At the LAK on r2SCAN geometries level, a Zn atom (neighbours O at 1.86, 1.95, 1.99 and 2.15 Å; nearest metal In at 2.77 Å; 4.16 Å from the defect) at an O vacancy holding one H (charge 0; as H on metal; the missing O was bonded to 2 In and 1 Ga; nearest metals Ga at 1.7 Å, In at 1.9 Å, Ga at 3.3 Å, In at 3.4 Å and Zn at 3.7 Å) in amorphous InGaZnO4 with a low mass density of 4.75 g cm⁻³ (remark: not checked against measurements; a learned potential made the glass; the isotropic part lacks core polarization; this form is never the stable one in HSE06) shows a zinc-67 isotropic hyperfine constant of 3.2 MHz, a smallest-magnitude ⁶⁷Zn A-tensor principal component of 2.7 MHz, an intermediate-magnitude principal value of the ⁶⁷Zn hyperfine tensor of 3.2 MHz and a largest-magnitude principal value of the ⁶⁷Zn hyperfine tensor of 3.6 MHz.